Computed values

PET-OMat-S (machine-learned potential) run on Ru3MnGe4 (R3) finished: volume = 14.5 Å3/atom
r²SCAN run on Ta6ZrC7 (C2/m), +3% biaxial strain in the (001) plane finished: volume = 11.9 Å3/atom
r²SCAN run on Hf2Si (I4/mcm) finished: volume = 18.5 Å3/atom
r²SCAN run on RuBC (P21/m) finished: volume = 8.9 Å3/atom
MEAM (force field) run on Al5Ni4Ti (P4/mmm), -2% biaxial strain in the (001) plane (remark: doubtful: it relaxed to a cell whose proportions differ from the given one's by over 8%) finished: volume = 12.8 Å3/atom
r²SCAN run on TiTa (P4/nmm), +3% biaxial strain in the (100) plane finished: volume = 18.1 Å3/atom
PET-OMat-S (machine-learned potential) run on NiGdSb2 (P4/nmm) finished: volume = 22.8 Å3/atom
GGA-PBEsol run on Zn4Pd4ScYSr2 (C2/m) finished: volume = 20.8 Å3/atom